First-principles data

[PBE] RhPtO4 in Cmmm, Bi substituting for Pt, 1 in 4: substitution energy E_sub = -0.7 eV
[PBE] delafossite PdCoO2 in R-3m, No. 166, Cu incorporated on the Co sublattice, sublattice concentration 1/7: substitution energy E_sub = 1.7 eV
[vdW-DF-C09] NbMoB4 in P6/mmm, No. 191, W incorporated on the Nb sublattice, sublattice concentration 1/4 (remark: doubtful: it includes the strain energy of another functional's geometry): substitution energy E_sub = 2.0 eV
[PBEsol+D3(BJ)] Cu2ZnSnS4 in I-4, No. 82, Ga incorporated on the Zn sublattice, sublattice concentration 1/4 (remark: doubtful: it includes the strain energy of another functional's geometry): substitution energy E_sub = 0.4 eV
[rev-vdW-DF2] ordered Hf0.5Zr0.5Se2 in P-3m1, No. 164, Br incorporated on the Se sublattice (site 1 of 4), sublattice concentration 1/24: substitution energy E_sub = -0.4 eV
[PET-OMat-S (machine-learned potential)] WMoS3Se in P3m1, No. 156, Ta incorporated on the W sublattice, sublattice concentration 1/4 (remark: doubtful: it includes the strain energy of another functional's geometry): substitution energy E_sub = -0.8 eV
[r2SCAN] SnSi5 in P-3m1, B substituting for Si (site 4 of 5), 1 in 30: substitution energy E_sub = 0.1 eV
[PBEsol] NbWAlC in P6_3mc, No. 186, Cd incorporated on the Al sublattice, sublattice concentration 1/8: substitution energy E_sub = 0.9 eV
[PET-MAD-S 1.6 (machine-learned potential)] ordered Ge0.375Si0.625 in R3m, No. 160, Bi incorporated on the Ge sublattice (site 2 of 3), sublattice concentration 1/12: substitution energy E_sub = 1.5 eV
[PBE+D3] Al2H3P3O9 in P6_3/m, No. 176, N incorporated on the O sublattice (2-fold site), sublattice concentration 1/18 (remark: doubtful: it includes the strain energy of another functional's geometry): substitution energy E_sub = 5.0 eV
[PW91] Sn2CGe in P3m1, No. 156, Bi incorporated on the Ge sublattice, sublattice concentration 1/9 (remark: doubtful: it includes the strain energy of another functional's geometry): substitution energy E_sub = 1.1 eV
[PBEsol] AuSn2In2 in C2, No. 5, Li incorporated on the Au sublattice (site 1 of 2), sublattice concentration 1/6: substitution energy E_sub = 0.3 eV
[PET-MAD-S 1.6 (machine-learned potential)] Pt3NiSi4 in Pm, No. 6, Al incorporated on the Si sublattice (next to 2 Ni and 4 Pt), sublattice concentration 1/16: substitution energy E_sub = -0.7 eV
[LDA] moncheite (PtTe2), Bi incorporated on the Te sublattice, sublattice concentration 1/18 (remark: doubtful: it includes the strain energy of another functional's geometry): substitution energy E_sub = 0.1 eV
[SevenNet-0 (machine-learned potential)] MgZn5O6 in P3m1, No. 156, Cl incorporated on the O sublattice (site 2 of 6), sublattice concentration 1/18: substitution energy E_sub = 2.0 eV
[PBEsol] Cd3ZnS2Te2 in Cmm2, Ga substituting for Zn, 1 in 4: substitution energy E_sub = 0.9 eV
[PBE] ordered Ta0.5Nb0.5N in Pmm2, No. 25, C incorporated on the N sublattice (site 2 of 4), sublattice concentration 1/12 (remark: doubtful: it includes the strain energy of another functional's geometry): substitution energy E_sub = 1.7 eV
[PET-OMat-S (machine-learned potential)] HfTi2MoN4 in P3m1, No. 156, vanadium incorporated on the Hf sublattice, sublattice concentration 1/4: substitution energy E_sub = 0.8 eV
[SCAN] CuInS2 in P63/mmc, Zn substituting for In, 1 in 8 (remark: doubtful: it includes the strain energy of another functional's geometry): substitution energy E_sub = 1.1 eV
[PET-MAD-S 1.6 (machine-learned potential)] Ga2NP in R3m, No. 160, S incorporated on the P sublattice, sublattice concentration 1/7: substitution energy E_sub = -0.9 eV
[PBEsol] SrZn2P2 in P-3m1, Ge substituting for P, 1 in 12: substitution energy E_sub = 1.6 eV
[PET-OMAD-S (machine-learned potential)] Sc3InGa2N6 in Cm, No. 8, Si incorporated on the Ga sublattice (site 2 of 2), sublattice concentration 1/4: substitution energy E_sub = -0.8 eV
[PET-MAD-S 1.6+D3(BJ) (machine-learned potential)] WMoS4 in P-3m1, P substituting for S (site 3 of 4), 1 in 32: substitution energy E_sub = 1.6 eV
[PBEsol] Pb3ZrTi2O9 in Pmm2, No. 25, Sb incorporated on the Pb sublattice (site 2 of 2), sublattice concentration 1/6 (remark: doubtful): substitution energy E_sub = 1.3 eV
[PBE] In3Ga3Al2As8 in P3m1, No. 156, Si incorporated on the Ga sublattice (site 2 of 3), sublattice concentration 1/9 (remark: doubtful): substitution energy E_sub = 1.1 eV
[r2SCAN] Ti4MoN5 in C2/m, S substituting for N (next to 2 Mo and 4 Ti), 1 in 15 (remark: doubtful: it includes the strain energy of another functional's geometry): substitution energy E_sub = 2.4 eV
[MACE-MPA-0 (machine-learned potential)] InAl2As3 in C222, Ge substituting for As (next to 3 Al and 1 In), 1 in 12: substitution energy E_sub = 1.2 eV
[PBEsol] Cd6SnSb in P4/mmm, No. 123, Al incorporated on the Sn sublattice, sublattice concentration 1/4: substitution energy E_sub = 0.4 eV
[PET-OMAD-S (machine-learned potential)] Si3C in R-3m, No. 166, P incorporated on the C sublattice, sublattice concentration 1/8: substitution energy E_sub = -0.6 eV
[PBEsol] filled skutterudite LaOs4P12 in Im-3, No. 204, Te incorporated on the P sublattice, sublattice concentration 1/24: substitution energy E_sub = 1.1 eV
[PBE] Pt4Ni4Ge3Si5 in Pm, No. 6, Cu incorporated on the Ni sublattice (next to 4 Pt and 6 Si), sublattice concentration 1/8 (remark: doubtful: it includes the strain energy of another functional's geometry): substitution energy E_sub = 1.2 eV
[LDA] SnGeSiN4 in Imma, Sb substituting for Ge, 1 in 4 (remark: doubtful: it includes the strain energy of another functional's geometry): substitution energy E_sub = 3.3 eV